Formula & Space group & System & Functional & Remark & Energy of formation [eV] \\
\hline
MgSc$_{2}$Pd$_{3}$ & P4/mmm & neutral palladium-site vacancy (next to 4 Mg, 6 Pd and 4 Sc), 24-atom cell, from the pure elements & optB86b-vdW & doubtful: it includes the strain energy of another functional's geometry & 2.05 \\
Ta$_{3}$NbV$_{2}$C$_{6}$ & P3m1 & neutral carbon-site vacancy (site 4 of 6), 48-atom cell, from the pure elements & MS-PBEl & doubtful: it includes the strain energy of another functional's geometry & 0.05 \\
In$_{5}$Ga$_{2}$AsSb$_{6}$ & Cm & neutral gallium-site vacancy (next to 4 Sb), 42-atom cell, from the pure elements & r2SCAN & - & 2.66 \\
Ti$_{2}$VSi$_{3}$ & Amm2 & neutral silicon-site vacancy (site 2 of 3), 36-atom cell, from the pure elements & PET-OMat-S (machine-learned potential) & - & 1.63 \\
InGaBP$_{3}$ & Imm2 & neutral antisite indium on the gallium sublattice, 30-atom cell, from the pure elements & r2SCAN & - & 0.85 \\
AgNCO & Cmcm & neutral N-on-C antisite, 32-atom cell, from the pure elements & rVV10 & - & 1.15 \\
Zn$_{6}$S$_{5}$Se & C222 & neutral zinc self-interstitial, 24-atom cell, from the pure elements & N12 & doubtful: it includes the strain energy of another functional's geometry & 3.31 \\
SrAl & Cmcm & neutral Sr vacancy, 32-atom cell, Al-rich & PET-MAD-S 1.6 (machine-learned potential) & - & 0.80 \\
Zn8SSeTe6 & Pmm2 & neutral Te vacancy (site 1 of 3), 32-atom cell, from the pure elements & vdW-DF3-opt1 & doubtful: it includes the strain energy of another functional's geometry & 2.97 \\
Ti$_{2}$AlSn & P4/mmm & neutral interstitial xenon atom, 32-atom cell, from the pure elements & r2SCAN & - & 9.33 \\
Ta$_{3}$WMo$_{2}$N$_{4}$ & P4mm & neutral antisite tungsten on the molybdenum sublattice (14-fold site), 40-atom cell, from the pure elements & PET-OMAD-S (machine-learned potential) & - & 0.35 \\
In$_{5}$GaSb$_{6}$ & P2 & neutral antimony-site vacancy (next to 1 Ga and 3 In), 24-atom cell, from the pure elements & HSE06 & doubtful: it includes the strain energy of another functional's geometry & 2.69 \\
Sr3TaTi2O9 & P-3m1 & neutral Ta-on-Sr antisite (site 1 of 2), 45-atom cell, from the pure elements & r2SCAN & - & 6.73 \\
Hf$_{2}$SnS$_{4}$Se$_{2}$ & P3m1 & neutral antisite tin on the hafnium sublattice (next to 3 S and 3 Se), 36-atom cell, from the pure elements & rVV10 & - & 3.70 \\
Ru$_{2}$CoAl$_{3}$ & P4/nmm & neutral interstitial carbon atom, 24-atom cell, from the pure elements & LDA & doubtful: it includes the strain energy of another functional's geometry & 1.33 \\
La2YLuO6 & R3 & neutral Lu-on-La antisite (site 2 of 2), 30-atom cell, from the pure elements & r2SCAN & - & -0.40 \\